## BaCaCo2O5 (space group P4/mmm)
r²SCAN results
magnetic moment: 0.74 μ_B/atom

## Cu1 O8 P2 Sr2 (space group C2/m, monoclinic), (001) facet, 18.8 Å thin film
GGA-PBEsol results
remark: not the ground state
magnetic moment: 0.08 μ_B/atom

## LiNbO3-type LiUO3, (11-20) facet, 10.8 Å thin film
r²SCAN results
magnetic moment: 0.20 μ_B/atom

## wurtzite MnTe
GGA-PBEsol results
remark: not the ground state
magnetic moment: 2.47 μ_B/atom

## Mn1 Pr1 Si1 (space group P4/nmm, tetragonal), (100) facet, 3.9 Å thin film
v2-sregTM results
magnetic moment: 1.82 μ_B/atom

## Ti5In4, (110) film, about 7 Å thick, with Al for the outermost In
GGA-PBEsol results
magnetic moment: 0.17 μ_B/atom

## Fe4 Ga1 Mn1 Ni2 (space group Amm2, orthorhombic)
GGA-PBEsol results
remark: doubtful
magnetic moment: 0.71 μ_B/atom

## Hf1 Mn2 Ta1 (space group P4/mmm, tetragonal)
BEEF-vdW results
magnetic moment: 0.11 μ_B/atom

## Fe3 Ni5 Pt2 (space group P4/mmm, tetragonal), (110) facet, 3.7 Å thin film
HSE06 results
remark: doubtful: the run may have ended in a false, metastable or unconverged electronic or spin state
magnetic moment: 1.50 μ_B/atom

## VAu3 (space group P63/mmc), (0001) surface, 9.2 Å film
GGA-PBEsol results
remark: not the ground state
magnetic moment: 0.73 μ_B/atom

## Ni7 Zn3 (space group C2/m, monoclinic), (110) facet, 10.3 Å thin film
r²SCAN results
magnetic moment: 0.31 μ_B/atom

## Ir2Co (space group C2/m), (100) surface, 4.7 Å film
r²SCAN+rVV10 results
magnetic moment: 0.96 μ_B/atom

## Al1 Co4 Ti5 (space group P4/mmm, tetragonal), (110) facet, 8.1 Å thin film
r²SCAN results
remark: doubtful
magnetic moment: 0.19 μ_B/atom

## Co3Ag2Al (space group C2/m)
SOGGA results
magnetic moment: 0.76 μ_B/atom

## Fe3Co2 (space group I4/mmm), (001) surface, 14.1 Å film
HSE06 results
magnetic moment: 2.67 μ_B/atom

## La2 Sc1, (110)-cut slab, approx. thickness 10 Å, Ce instead of the outermost La
GGA-PBEsol results
magnetic moment: 0.32 μ_B/atom

## Ba2 Ca1 Fe2 O9 Ru1 (space group P-3m1, trigonal)
HSE06 results
magnetic moment: 0.80 μ_B/atom

## Mn2FeAl3 (space group P4/mmm), (110) surface, 8.0 Å film
r²SCAN results
magnetic moment: 1.29 μ_B/atom

## Co1 Ni2 Pd1 (space group P3m1, trigonal), (11-20) facet, 7.7 Å thin film
HISS results
remark: doubtful: the cells may be in different spin or electronic states, so their differences needn't come from the stated change
magnetic moment: 1.02 μ_B/atom

## FeRh2Co (space group I-4m2), (100) surface, 5.5 Å film
HSE06 results
magnetic moment: 1.92 μ_B/atom

## Co2 Ni1 Pd1 (space group P-6m2, hexagonal), (11-20) facet, 7.7 Å thin film
HSE06 results
magnetic moment: 1.25 μ_B/atom

## Cr1 I6 Li1 Rb2 (space group P-3m1, trigonal)
TASK results
magnetic moment: 0.30 μ_B/atom

## Cu5 Ni2 Pt1 (space group I4/mmm, tetragonal), (100) facet, 5.4 Å thin film
HISS results
magnetic moment: 0.24 μ_B/atom

## Ba1 Fe3 O9 Sr2 (space group P-3m1, trigonal)
r²SCAN results
magnetic moment: 0.79 μ_B/atom